DFT (PBEsol) predicts that Se1 Te1 Zn2 (space group P-4m2) (remark: without LO-TO splitting) has a highest zone-center phonon frequency of 196 cm⁻¹.